Computed values

Within DFT (r2SCAN), Co5Ni7 (Cmmm) is found to have an elastic stiffness constant C44 of 151 GPa, an elastic stiffness constant C55 of 152 GPa and an elastic stiffness constant C66 of 54.5 GPa.
Within hybrid DFT (HSE06), the bismuth manganese sulfide Bi3MnS6 (#11) is found to have a computed E_gap of 1.05 eV.